DFT results

Formula & Symmetry & Method & Linear dichroism in F K-edge XAS [Mb] & Redshift of the first fluorine K-edge peak from the conduction band onset by the Bethe-Salpeter equation [eV] \\
\hline
triclinic ZrF$_4$·3H$_2$O & P-1 & BSE on r²SCAN & 1.80 & 3.8 \\
cubic NF$_3$ & I-43m & BSE on r²SCAN & 0.00 & 8.4 \\
trigonal NOF$_3$ & P-3m1 & BSE on r²SCAN & 3.35 & 7.1 \\
orthorhombic OF$_2$ & Aea2 & BSE on r²SCAN & 4.62 & 8.6 \\